DFT results

Q: What does r²SCAN+rVV10 give for a free-standing (001) slab of tetragonal (P42/nmc) HfO₂ with 6 cation layers (bare surfaces, 1 × 2 lateral supercell, indices for lattice parameters 3.6, 3.6 and 5.2 Å) (remark: not checked against measurements; it may have no barrier to the lower form; only metastable)?
A: The mean bond length in cation layer 1 (counted from the surface, mean of both faces) is 2.042 Å, the mean bond length in cation layer 2 (counted from the surface, mean of both faces) is 2.104 Å and the mean bond length in cation layer 3 (counted from the surface, mean of both faces) is 2.124 Å.

Task: estimate the r²SCAN+rVV10 result for a free-standing (111) film of 5 cation layers cut from monoclinic (P21/c) Hf0.5Zr0.5O2 (Hf and Zr in alternate planes, with 1 HF taken up on each face per 49 Å² cell) (remark: not checked against measurements).
Answer: mean bond length in cation layer 1 (counted from the surface, mean of both faces) 2.112 Å, mean bond length in cation layer 2 (counted from the surface, mean of both faces) 2.128 Å and mean bond length in cation layer 3 (counted from the surface, mean of both faces) 2.132 Å

Q: What does r²SCAN+rVV10 give for a Pca2_1 ZrO₂ (101) slab in vacuum (6 cation layers) (polar along c, each face carrying 3 H₂O per 37 Å² cell, with 1 H⁺ fewer on the positive face and 1 more on the negative face) (remark: not checked against measurements)?
A: The mean bond length in cation layer 1 (counted from the polarization's positive face) is 2.109 Å, the mean bond length in cation layer 2 (counted from the polarization's positive face) is 2.171 Å, the mean bond length in cation layer 3 (counted from the polarization's positive face) is 2.147 Å, the mean bond length in cation layer 4 (counted from the polarization's positive face) is 2.144 Å, the mean bond length in cation layer 5 (counted from the polarization's positive face) is 2.143 Å and the mean bond length in cation layer 6 (counted from the polarization's positive face) is 2.138 Å.